Simulation summary

diamond (carbon), hydrogen interstitial next to silicon at a substitutional site by HSE (remark: Si_C–H_i(0) is lower with its parts further apart) => pairing energy (isolated defects minus complex) for Fermi level in the middle of the gap -0.28 eV, pairing energy (isolated defects minus complex) for neutral pair from neutral constituents -0.28 eV
gallium mononitride (GaN), gallium vacancy defect next to gallium-site beryllium by HSE (remark: Be_Ga–v_Ga(+2) can rearrange into a lower defect; the host may rearrange around Be_Ga–v_Ga(+2); Be_Ga–v_Ga can rearrange into a lower defect) => pairing energy (isolated defects minus complex) for Fermi level at the valence band maximum 1.36 eV